DFT results

We ran DFT (PBEsol) on NaHV2O6 (space group R3) and found that its formation energy per atom is -2.00 eV/atom.